DFT results

compound  space group  system  functional  remark  result
tetragonal AlPd5Zn4(110) surface  P4/mmm  4.4 Å film  DFT (r2SCAN)  -  work function 4.57 eV
trigonal AcCuO6Te(11-20) surface  P312  7.8 Å film  DFT (r2SCAN)  -  electron affinity 6.37 eV
Mg3BN3  P4/mmm  Zn substituting for B, 1 in 8  r2SCAN+rVV10  -  substitution energy 2.94 eV
TiRh6Al5  Cmmm  -  hybrid DFT (HSE06)  -  density of states within about 0.4 eV of the Fermi level 0.328 states/eV per atom
monoclinic BiF5Ni  C2/c  -  DFT (r2SCAN)  not the ground state  largest spin moment on one atom 1.756 μB
Cu7In6  R-3m  -  DFT (r2SCAN)  -  lattice constant a 5.221 Å; lattice constant c 27.26 Å
hexagonal CCaFO3Rb(11-20) surface  P-6m2  12.8 Å film  r2SCAN+D3(BJ)-ATM  -  electron affinity 1.17 eV
tetragonal GaPt2SbZr2  I-42d  -  PET-OMAD-S (machine-learned potential)  -  bulk modulus 143 GPa